Simulation summary

| formula | space group | system | theory | theoretical band gap [eV] |
|---|---|---|---|---|
| SrMgS₂O₈ | R3̄ | - | DFT-PBEsol | 6.1 |
| LiNbO3-type zinc metagermanate | - | biaxial ε_∥ = -0.8%, (112̄0) plane | DFT (r2SCAN) | 2.5 |
| K₄Sn₄As₂BiSb | I4mm | - | DFT (LDA) | 0.0 |
| Zn₂PbSe₄ | I4̄2m | - | DFT (r2SCAN) | 0.4 |